## Cd2AsPSe6, neutral Cd vacancy defect (site 2 of 2) in a sheet, supercell of 30 atoms
WC results
maximum local spin moment: 0.000 μB

## molybdenite (moly disulfide) in #194, neutral Mo vacancy defect, supercell of 24 atoms
TPSS results
maximum local spin moment: 0.201 μB

## LiLa2FeO6 in #148, Co substituting for Fe, 1 in every 4 substituted
GGA-PBEsol results
remark: doubtful
maximum local spin moment: 2.179 μB

## Li2NbAsO6 in #146, Mo substituting for Nb, 1 in every 4 substituted
GGA-PBE results
maximum local spin moment: 0.596 μB

## AgFeC2O6 in #148
GGA-PBE results
remark: not the ground state
maximum local spin moment: 3.808 μB

## CaSb2, (010) film, about 9 Å thick, with Eu for the outermost Ca
HSE03 results
maximum local spin moment: 6.931 μB

## Mg2Mn3O8 in #12
GGA-PBEsol results
maximum local spin moment: 2.752 μB

## CaMnO3 in Pnma
optB88-vdW results
remark: not the ground state
maximum local spin moment: 2.675 μB
measured: ordered moment = 2.7 μB (perovskite, for Mn, 97% of Mn as Mn4+)